Computed values

formula; space group; case; method; remark; result
BaRhF5; P212121; -; r2SCAN meta-GGA; -; "averaged Ba self-IFC 81 N/m; averaged Rh self-IFC 613 N/m; averaged F self-IFC 134 N/m"
rhombohedral Gd3YO6; No. 148; at 300 K; r2SCAN meta-GGA; -; "κ_L along a in a single 100 nm grain 5.1 W m⁻¹ K⁻¹; intragrain lattice thermal conductivity along b for a grain size of 100 nm 5.1 W m⁻¹ K⁻¹; lattice thermal conductivity along the c axis within a single 100 nm grain 4.7 W m⁻¹ K⁻¹"
hexagonal Ta5Al3C; No. 193; -; PBEsol + SOC; -; "plasma frequency ω_p 2.3 eV; v_F,rms 0.29 ×10⁶ m/s; N(E_F) for both spins 0.38 per eV per atom; λ 0.35; electron-phonon coupling parameter for transport 0.33; energy below which phonons contribute 50% of the transport coupling constant λ_tr 14 meV"
rhombohedral RbPt2S3; No. 166; -; r2SCAN + SOC; The undoped crystal's own electrons and holes change the coefficient by 10 μV/K or more up to 10¹⁸ per cm³ at 900 K, and the second set's often at heavier doping and lower temperature too. Those values hang on the gap, and on giving electrons and holes the same relaxation time. r2SCAN usually makes a gap too narrow. HSE06 gives these bands a gap of 2.07 eV; "intrinsic a-axis conductivity per unit relaxation time (σ_a/τ) at T = 900 K 0.0072 ×10¹⁸ per Ω m s; c-axis electrical conductivity per relaxation time σ/τ of the undoped material at 900 K 0.0021 ×10¹⁸ per Ω m s"